ErTiGe (P4/nmm) | r2SCAN meta-GGA | C_abs/V of a small sphere in water (400–700 nm): 14 μm²/μm³ | C_abs/V of a small sphere in water (700–1350 nm): 5.5 μm²/μm³
CaHgCl2 (R-3m) | r2SCAN+rVV10 | E_above_hull: 118 meV/atom | cohesive energy: 3.38 eV/atom | D_calc: 4.20 g/cm^3 | formation enthalpy with spin-orbit coupling: -1.965 eV/atom
CaVNiP2 (I-4m2) | r2SCAN meta-GGA | R(450 nm): 36 % | R(550 nm): 45 % | R(633 nm): 46 % | R(650 nm): 44 %
C12H6N2O4Pb (Pmn21) | r2SCAN+rVV10 | O 2p PDOS per atom integrated over occupied states: 4.7 | VBM-referenced center of mass of the occupied O 2p partial DOS: -3.04 eV | N 2p PDOS per atom integrated over occupied states: 3.5 | VBM-referenced center of mass of the occupied N 2p partial DOS: -4.08 eV | H 1s PDOS per atom integrated over occupied states: 0.7 | VBM-referenced center of mass of the occupied H 1s partial DOS: -6.14 eV